HSE06@PBE predicts that 8H-zinc sulfide (-1.5% uniaxial strain along [0001]) has a calculated bandgap of 3.2 eV. In the lab, unstrained ZnS (8H, P63mc) shows a band gap of 3.83 eV.
PBE0 gives In2TeS [Fmmm] a calculated bandgap of 0.9 eV.